According to DFT-r2SCAN, CaLa₅Ir₄ [#12] has a reflectance (450 nm) of 49 %, a reflectance (550 nm) of 48 %, a reflectance (633 nm) of 46 % and a reflectance (650 nm) of 46 %.
At the DFT-r2SCAN level, indium vanadate [#30] shows a gap slope with pressure of 2.1 meV/GPa, a calculated gap slope with log volume of -0.29 eV, a calculated least direct gap slope with log volume of -0.85 eV and a hydrostatic bulk modulus of 138 GPa. In experiments on InVO4 (CrVO4-type, Cmcm), the bulk modulus is 69 GPa. In experiments on InVO4 (phase II), the pressure slope of the gap is 13.5 meV/GPa (optical absorption).
According to DFT-r2SCAN, ScAu₆Zn₅ [#65] has an electrons per atom (filled shells, Sc 3d) of 2.1, a band centre from the Fermi level (filled shells, Sc 3d) of -2.84 eV, an electrons per atom (filled shells, Au 5d) of 9.7, a band centre from the Fermi level (filled shells, Au 5d) of -5.16 eV, an electrons per atom (filled shells, Zn 3d) of 10 and a band centre from the Fermi level (filled shells, Zn 3d) of -7.89 eV.
According to r²SCAN+rVV10, Mn₂NbTe₃ [#11] has a mean electron mass of 1.40 electron masses.